Crystal & Space group & Method & Result \\
\hline
FeCo3Si4 & R3 & DFT-r2SCAN & formation energy from the elements -0.43 eV per atom \\
CuS & P63mc & DFT-r2SCAN & Cu 3d projected DOS at the Fermi level (states/eV per Cu atom) 0.60; S 3p projected DOS at the Fermi level (states/eV per S atom) 0.87 \\
δ-plutonium & - & DFT-r2SCAN & closest Pu–Pu contact distance 3.23 angstrom \\
C$_{6}$H$_{13}$Cl$_{2}$NO & P-1 & r²SCAN+rVV10 & absolute value of eQV_zz/h at the nitrogen nucleus 1.46 MHz; frequency of the uppermost N NQR line 1.17 MHz \\